First-principles data

compound	system	method	remark	standard Gibbs energy change at 25 °C [kJ/mol]
aqueous conversion of [Co(S2O3)(H2O)5] (octahedral, quartet, ligand bound by 1 S) to [Co(S2O3)(H2O)3] (trigonal bipyramidal, quartet, ligand bound by 1 S and 1 sulfuryl O)	balanced by liquid water; ligand, in any protonation state: thiosulfate	r2SCAN-D4/SMD//B3LYP-D4 with no outer waters	not checked against measurements	7.9
aqueous conversion of [Ti(C7H4O3)(OH)2(H2O)2] (distorted octahedral, singlet, ligand bound by 1 carboxyl O and 1 phenolic O) to [Ti(C7H4O3)(OH)2(H2O)] (trigonal bipyramidal, singlet, ligand bound by 1 carboxyl O and 1 phenolic O)	balanced by liquid water; ligand, in any protonation state: salicylate	LC-ωPBE-D3(BJ)/SMD//B3LYP-D4 with no outer waters	not checked against measurements	-3.2
aqueous conversion of [Zn(C2H3O2)2(H2O)4] (octahedral, singlet, ligand bound by 2 carboxyl O) to [Zn(C2H3O2)2(H2O)2] (octahedral, singlet, ligand bound by 4 carboxyl O)	balanced by liquid water; ligand, in any protonation state: acetate	r2SCAN-D4/SMD//B3LYP-D4 with no outer waters	not checked against measurements	-2.2
aqueous conversion of [Hf(SO4)(OH)2(H2O)3] (distorted octahedral, singlet, ligand bound by 1 sulfuryl O) to [Hf(SO4)(OH)2(H2O)2] (octahedral, singlet, ligand bound by 2 sulfuryl O)	balanced by liquid water; ligand, in any protonation state: sulfate	LC-ωPBE-D3(BJ)/SMD//B3LYP-D4 with no outer waters	not checked against measurements	4.3
the aqueous conversion of [Al(HCO3)(OH)(H2O)4]⁺ (octahedral, singlet, ligand bound by 1 O, protonated at O) to [Al(HCO3)(OH)(H2O)3]⁺ (trigonal bipyramidal, singlet, ligand bound by 1 O, protonated at O)	balanced by liquid water; ligand, in any protonation state: carbonate	r2SCAN-D4/SMD//B3LYP-D4 with no outer waters	not checked against measurements	18.8
aqueous conversion of [YF3(OH)(H2O)2]⁻ (distorted octahedral, singlet) to [YF3(OH)(H2O)]⁻ (trigonal bipyramidal, singlet)	water in the balanced reaction taken as liquid	ωB97M-V/SMD//B3LYP-D4 with no outer waters	not checked against measurements	6.7
aqueous conversion of [RuF4(H2O)2]⁻ (octahedral, doublet) to [RuF4]⁻ (square planar, quartet)	water in the balanced reaction taken as liquid	ωB97M-V/SMD//B3LYP-D4 with no outer waters	not checked against measurements	33.7
aqueous conversion of [Co(HPO4)(H2O)5] (octahedral, quartet, ligand bound by 1 phosphoryl O, protonated at phosphoryl O) to [Co(HPO4)(H2O)4] (octahedral, quartet, ligand bound by 2 phosphoryl O, protonated at phosphoryl O)	balanced by liquid water; ligand, in any protonation state: phosphate	PBE0-D3(BJ)/SMD//B3LYP-D4 with no outer waters	not checked against measurements; a structure keeps a stray imaginary mode	12.3
aqueous conversion of [Sr(H2PO4)(H2O)7]⁺ (square antiprismatic, singlet, ligand bound by 1 phosphoryl O, protonated at phosphoryl O ×2) to [Sr(H2PO4)(H2O)8]⁺ (tricapped trigonal prismatic, singlet, ligand bound by 1 phosphoryl OH, protonated at coordinated phosphoryl O and phosphoryl O)	balanced by liquid water; ligand, in any protonation state: phosphate	PBE0-D3(BJ)/SMD//B3LYP-D4 with no outer waters	not checked against measurements	24.3
the aqueous conversion of [Hf(C2H2O3)(OH)2(H2O)3] (pentagonal bipyramidal, singlet, ligand bound by 1 alcohol O and 1 carboxyl O) to [Hf(C2H3O3)(OH)3(H2O)] (octahedral, singlet, ligand bound by 1 alcohol OH and 1 carboxyl O, protonated at coordinated alcohol O)	balanced by liquid water; ligand, in any protonation state: glycolate	ωB97M-V/SMD//B3LYP-D4 with no outer waters	not checked against measurements	-12.7
the aqueous conversion of [Sc(C2H5NO2)(OH)(H2O)4]²⁺ (pentagonal bipyramidal, singlet, ligand bound by 2 carboxyl O, protonated at amine N) to [Sc(C2H4NO2)(H2O)5]²⁺ (capped trigonal prismatic, singlet, ligand bound by 1 amine N and 1 carboxyl O)	balanced by liquid water; ligand, in any protonation state: glycinate	LC-ωPBE-D3(BJ)/SMD//B3LYP-D4 with no outer waters	not checked against measurements	4.1
aqueous conversion of [Fe(OH)(H2O)5]⁺ (octahedral, quintet) to [Fe(OH)(H2O)4]⁺ (trigonal bipyramidal, quintet)	water in the balanced reaction taken as liquid	ωB97M-V/SMD//B3LYP-D4 with no outer waters	not checked against measurements	3.5